First-principles data

Calculations on tetragonal V8N (100)/rhombohedral Ba2NF (10-14) with r2SCAN+rVV10 (remark: this method failed a lab check: work of separation) yield a work of separation of 2.06 J/m². With r2SCAN+rVV10, we obtain for double perovskite Ca3WO6 (010)/bixbyite Gd2O3 (110) a work of separation of 1.53 J/m², a shortest distance across of 2.21 Å and an interface dipole of 0.961 eV. With r2SCAN+rVV10, we obtain for Ia-3 Lu2O3(110) on P-3m1 Pr2O3(0001) a work of separation of 1.49 J/m², a shortest distance across of 2.10 Å and an interface dipole of -0.694 eV. Calculations on hexagonal Mo2GaC (0001)/rhombohedral CrBr3 (0001) with r2SCAN+rVV10 yield a shortest distance across of 2.64 Å and an interface dipole of -0.543 eV. Calculations on Fm-3m NaF(100) on F-43m GaAs(110) with r2SCAN+rVV10 yield a work of separation of 0.230 J/m², a shortest distance across of 2.03 Å and an interface dipole of -1.80 eV. With r2SCAN+rVV10, we obtain for P63/mmc CrSb(0001) on Pnma BaCu2Se2(101), fit 2 a shortest distance across of 2.51 Å and an interface dipole of -0.568 eV. Calculations on a HfSi2 contact to AlAs (001) with r2SCAN with HSE06 band edges (remark: this method failed a lab check: a barrier's change between two contacts on one III–V crystal; this method failed a lab check: a barrier's change between two nitrides or other such compounds on Si or Ge) yield an electron barrier of 1.02 eV and a hole barrier of 0.969 eV. With r2SCAN+rVV10 with HSE06 band edges, we obtain for orthorhombic CaZrO3 (001) covered by cubic Fe (110), fit 2 (remark: this method failed a lab check: a barrier's change between two metals on one substrate) an electron barrier of 1.14 eV and a hole barrier of 4.49 eV. Calculations on orthorhombic ZnMg2O3 (Immm) with r2SCAN yield a formation energy of -2.52 eV per atom. Calculations on rhombohedral RbDyO2 (10-14) covered by face-centered cubic Al (111), fit 3 with r2SCAN+rVV10 with HSE06 band edges (remark: this method failed a lab check: a barrier's change between two metals on one substrate; 4f levels left out) yield an electron barrier of 1.06 eV and a hole barrier of 3.98 eV. With r2SCAN+rVV10, we obtain for P42/mnm V8N(110) on Cmce Ba2PdF6(100), fit 2 a shortest distance across of 2.00 Å and an interface dipole of -0.946 eV. With r2SCAN+rVV10, we obtain for chalcopyrite CuInTe2 (001)/cubic Si (100) a shortest distance across of 2.36 Å. Calculations on orthorhombic BaCO3 (100)/tetragonal Ba2TiSi2O8 (100) with r2SCAN+rVV10 with HSE06 band edges yield a valence offset (film less substrate) of 0.441 eV and a conduction offset (film less substrate) of 0.844 eV. Calculations on L-Mg2NF (101)/hexagonal CaP (10-10) with r2SCAN+rVV10 with HSE06 band edges yield a valence offset (film less substrate) of -1.48 eV and a conduction offset (film less substrate) of 1.16 eV. Calculations on tetragonal MnF2 (100)/monoclinic TaON (100) with r2SCAN+rVV10 with HSE06 band edges yield a valence offset (film less substrate) of -0.308 eV and a conduction offset (film less substrate) of 1.43 eV. With r2SCAN, we obtain for rock salt SrO a formation energy of -2.98 eV per atom. In the lab, SrO (Fm-3m) shows a formation enthalpy of -590.6 kJ/mol (298.15 K).